[HSE06 hybrid DFT] Ga3AlPAs3 (space group No. 156), under biaxial strain of -2% in the (0001) plane: volume = 22 Å³/atom